First-principles data

| Crystal | Case | Method | Remark | Closest bonding distance of adsorbate O to surface Zr [Å] | Shortest H···F hydrogen-bond distance (adsorbate O-H donor) [Å] | Largest adsorption-induced change in O-H bond length [Å] |
|---|---|---|---|---|---|---|
| H2O adsorbed on fluorinated monoclinic ZrO2(-111), with 18.0 F per nm² | coverage 0.75 per nm², intact | r2SCAN+rVV10 | the surface is metastable, as it has a lower form; a bond of the surface opens | 2.31 | 1.70 | 0.018 |